Computed values

InBr$_3$ (space group C2/m), 2D sheet, layer count 1 | PBEsol+D3 | ionization potential (IP): 7.12 eV
Cd$_3$S$_2$Se(10$\bar{1}$0) (space group P6$_3$mc), 7.3 Å thick film | HSE | ionization potential (IP): 6.32 eV
SiS$_2$, 2D sheet | r2SCAN+rVV10 | ionization potential (IP): 6.80 eV
Al$_5$P$_2$As$_3$(100) (space group C2), 13.3 Å thick film | vdW-DF-cx | ionization potential (IP): 5.07 eV
Sn2GeSi (space group P21/m), (001) surface, 20.9 Å film, hydrogen-capped | GGA-PBEsol | ionization potential (IP): 4.39 eV
TlHF$_2$(100) (space group I4/mcm), 14.6 Å thick film | r²SCAN | ionization potential (IP): 7.10 eV
CsNaTe(100) (space group P4/nmm), 10.5 Å thick film | GGA-PBEsol | ionization potential (IP): 3.63 eV
beta-AgGaO$_2$(010), 3.5 Å thick film | GGA-PBEsol | ionization potential (IP): 6.26 eV
SnZnS$_2$ (space group Cm), 2D sheet, 2 ML | MS-PBEl (remark: doubtful) | ionization potential (IP): 5.85 eV
Pb$_2$CdSeTe$_2$(100) (space group Imm2), 8.7 Å thick film | HSE | ionization potential (IP): 4.96 eV
WN$_2$(10$\bar{1}$1) (space group P6$_4$22), 7.9 Å thick film | HISS | ionization potential (IP): 6.43 eV
SrAl$_2$Te$_4$(100) (space group P4/nbm), 12.3 Å thick film | LDA | ionization potential (IP): 5.60 eV
Y2CF2, (11-20) film, about 7 Å thick (on the ordered crystal's own axes) | HSE | ionization potential (IP): 3.32 eV
V$_2$MoO$_6$(100) (space group P4$_2$/mnm), 4.7 Å thick film | r2SCAN+rVV10 | ionization potential (IP): 5.47 eV
ZrSHBr (space group R3m), 2D sheet, layer count 1 | LDA (remark: doubtful) | ionization potential (IP): 6.83 eV
Ga$_3$Al$_2$N$_2$Sb$_3$(010) (space group Cm), 7.7 Å thick film | HSE | ionization potential (IP): 5.18 eV
InGeS3 (space group C2/m), sheet, 1 layer | MS-PBEl | ionization potential (IP): 5.66 eV
PtS2Cl2 (space group C2/m), sheet, 3 layers | HISS | ionization potential (IP): 7.84 eV
Sc$_2$SiS(11$\bar{2}$0) (space group R$\bar{3}$m), 3.7 Å thick film | HSE (remark: doubtful: this k-mesh is coarse for a metal) | ionization potential (IP): 4.57 eV
θ-Al2O3 (space group C2/m), (100) surface, 17.2 Å film | r²SCAN | ionization potential (IP): 7.11 eV
Ag$_2$ZrCl$_6$(0001) (space group R$\bar{3}$), 11.7 Å thick film | HSE12s | ionization potential (IP): 8.33 eV
Sr$_2$N$_2$Cl(010) (space group C2/c), 8.1 Å thick film | r²SCAN | ionization potential (IP): 1.75 eV
Rb$_2$CdO$_2$(010) (space group Pbcn), 9.5 Å thick film | HSEsol | ionization potential (IP): 3.69 eV
Ga2Al2P3As (space group P3m1), (11-20) surface, 5.8 Å film | HISS+SOC | ionization potential (IP): 6.34 eV
CdHg4Se2Te3 (space group I-4m2), (100) surface, 4.5 Å film | HSEsol | ionization potential (IP): 5.68 eV
SrSbAsO$_6$(11$\bar{2}$0) (space group P312), 5.1 Å thick film | r2SCAN+rVV10 | ionization potential (IP): 6.63 eV
SrLaCuTe$_3$(010) (space group P2$_1$/m), 4.4 Å thick film | GGA-PBEsol | ionization potential (IP): 4.93 eV
Ga$_3$AlP$_3$Sb(11$\bar{2}$0) (space group R3m), 9.9 Å thick film | PBEsol+D3(BJ) | ionization potential (IP): 4.84 eV
Ba$_4$SbBiO(100) (space group I4mm), 5.2 Å thick film | HSE | ionization potential (IP): 2.44 eV
CaCuAs(110) (space group I4$_1$md), 7.2 Å thick film | r2SCAN+D3(BJ)-ATM+SOC | ionization potential (IP): 4.06 eV
In3Al2N2P3 (space group Imm2), (100) surface, 3.8 Å film | r2SCAN+D3(BJ) | ionization potential (IP): 5.26 eV
NaSrBi (space group P-62m), (10-10) surface, 21.6 Å film | LAK | ionization potential (IP): 3.05 eV